Formula; Symmetry; Functional; Reuss bulk modulus at 300 K by r2SCAN with dispersion forces [GPa]
La3MgO; Pm-3m; r2SCAN+rVV10, Reuss's bound at 300 K; 57.2